{"compound": "the aqueous cleavage of the Si-Br bond of Si(SiH3)3-Br (a cluster model of silicon after a halogen's etch) by HF", "system": "no further explicit waters, etchant at 1 mol/L, direct path with no adduct", "method": "LC-ωPBE-D3(BJ)/SMD//B3LYP-D4", "remark": "this method missed its lab check", "Gibbs energy of the reactant complex relative to the separated reactants (25 °C) [kJ/mol]": 24.7, "Gibbs energy of the transition state relative to the separated reactants (Si-F forms, Si-Br breaks and H transfer, 25 °C) [kJ/mol]": 164.6, "Gibbs energy of the product complex relative to the separated reactants (25 °C) [kJ/mol]": 19.7}
{"compound": "aqueous cleavage of the P-O bond of PO(OH)2-OSi(OH)3 (a cluster model of phosphosilicate glass) by HF with H3O⁺", "system": "3 further explicit waters, etchant at 1 mol/L, its parts already together, associative path", "method": "LC-ωPBE-D3(BJ)/SMD//B3LYP-D4", "remark": "this method missed its lab check", "Gibbs energy of the reactant complex relative to the separated reactants (25 °C) [kJ/mol]": 9.4, "Gibbs energy of the first transition state relative to the separated reactants (P-F forms and H transfer, 25 °C) [kJ/mol]": 81.2, "Gibbs energy of the first intermediate relative to the separated reactants (adduct, 25 °C) [kJ/mol]": 53.5, "Gibbs energy of the second transition state relative to the separated reactants (H transfer, 25 °C) [kJ/mol]": 83.4, "Gibbs energy of the second intermediate relative to the separated reactants (adduct, 25 °C) [kJ/mol]": 82.6, "Gibbs energy of the third transition state relative to the separated reactants (P-O breaks and H transfer, 25 °C) [kJ/mol]": 101.1}